Computed values

Task: estimate the scalar-relativistic Hartree-Fock result for an isolated neutral Xe–Tl atom pair (lowest-energy electronic solution found, head-on encounter, energy as ECM) (remark: not checked against measurements; lacks spin-orbit coupling, which matters here).
Answer: distance of closest approach (at 1 eV) 2.843 Å, distance of closest approach (at 3 eV) 2.450 Å, distance of closest approach (at 10 eV) 2.032 Å, distance of closest approach (at 30 eV) 1.679 Å and distance of closest approach (at 100 eV) 1.333 Å

Q: What does scalar-relativistic r2SCAN give for an isolated neutral C–Mg atom pair (lowest-energy electronic solution found, head-on encounter, energy as ECM) (remark: not checked against measurements)?
A: The distance of closest approach (at 1 eV) is 1.542 Å, the distance of closest approach (at 3 eV) is 1.443 Å, the distance of closest approach (at 10 eV) is 1.230 Å, the distance of closest approach (at 30 eV) is 0.933 Å, the distance of closest approach (at 100 eV) is 0.644 Å and the distance of closest approach (at 300 eV) is 0.4483 Å.

Task: estimate the scalar-relativistic r2SCAN result for an isolated neutral Sc–Tl atom pair (lowest-energy electronic solution found, head-on encounter, energy as ECM) (remark: not checked against measurements; lacks spin-orbit coupling, which matters here).
Answer: distance of closest approach (at 1 eV) 2.171 Å, distance of closest approach (at 3 eV) 2.012 Å, distance of closest approach (at 10 eV) 1.745 Å, distance of closest approach (at 30 eV) 1.460 Å and distance of closest approach (at 100 eV) 1.147 Å

Task: estimate the scalar-relativistic CCSD(T) result for an isolated neutral Ne–W atom pair (lowest-energy electronic solution found, head-on encounter, energy as ECM) (remark: not checked against measurements; lacks spin-orbit coupling, which matters here).
Answer: distance of closest approach (at 1 eV) 2.113 Å, distance of closest approach (at 3 eV) 1.740 Å, distance of closest approach (at 10 eV) 1.468 Å, distance of closest approach (at 30 eV) 1.222 Å, distance of closest approach (at 100 eV) 0.941 Å and distance of closest approach (at 300 eV) 0.717 Å

Task: estimate the scalar-relativistic CCSD(T) result for an isolated neutral Mo–Re atom pair (lowest-energy electronic solution found, head-on encounter, energy as ECM) (remark: not checked against measurements).
Answer: distance of closest approach (at 300 eV) 0.941 Å, distance of closest approach (at 1000 eV) 0.714 Å and distance of closest approach (at 3000 eV) 0.525 Å

Q: What does scalar-relativistic ωB97M-V give for an isolated neutral In–Tl atom pair (lowest-energy electronic solution found, head-on encounter, energy as ECM) (remark: not checked against measurements)?
A: The distance of closest approach (at 300 eV) is 1.028 Å, the distance of closest approach (at 1000 eV) is 0.768 Å and the distance of closest approach (at 3000 eV) is 0.565 Å.

Task: estimate the scalar-relativistic LDA result for an isolated pair of neutral Cu and Sb atoms (lowest electronic state found, head-on collision, by centre-of-mass energy) (remark: not checked against measurements).
Answer: distance of closest approach (at 1 eV) 1.782 Å, distance of closest approach (at 3 eV) 1.704 Å, distance of closest approach (at 10 eV) 1.546 Å, distance of closest approach (at 30 eV) 1.343 Å, distance of closest approach (at 100 eV) 1.095 Å and distance of closest approach (at 300 eV) 0.868 Å

Q: What does scalar-relativistic LDA give for an isolated neutral Na–Mo atom pair (lowest-energy electronic solution found, head-on encounter, energy as ECM) (remark: not checked against measurements)?
A: The distance of closest approach (at 1000 eV) is 0.4878 Å and the distance of closest approach (at 3000 eV) is 0.3194 Å.

Task: estimate the scalar-relativistic ωB97M-V result for an isolated neutral Rb–Ta atom pair (lowest-energy electronic solution found, head-on encounter, energy as ECM) (remark: not checked against measurements).
Answer: distance of closest approach (at 300 eV) 0.935 Å, distance of closest approach (at 1000 eV) 0.688 Å and distance of closest approach (at 3000 eV) 0.508 Å

Task: estimate the scalar-relativistic MP2 result for an isolated pair of neutral Y and Pt atoms (lowest electronic state found, head-on collision, by centre-of-mass energy) (remark: not checked against measurements; lacks spin-orbit coupling, which matters here).
Answer: distance of closest approach (at 1 eV) 1.722 Å, distance of closest approach (at 3 eV) 1.679 Å, distance of closest approach (at 10 eV) 1.572 Å, distance of closest approach (at 30 eV) 1.407 Å and distance of closest approach (at 100 eV) 1.176 Å

Task: estimate the scalar-relativistic PBE0 result for an isolated Hf⁰–Hf⁰ atom pair (lowest-energy electronic solution found, head-on encounter, energy as ECM) (remark: not checked against measurements).
Answer: distance of closest approach (at 300 eV) 0.968 Å, distance of closest approach (at 1000 eV) 0.747 Å and distance of closest approach (at 3000 eV) 0.570 Å

Q: What does scalar-relativistic LDA give for an isolated neutral Nb–Cs atom pair (lowest-energy electronic solution found, head-on encounter, energy as ECM) (remark: not checked against measurements)?
A: The distance of closest approach (at 1000 eV) is 0.709 Å and the distance of closest approach (at 3000 eV) is 0.508 Å.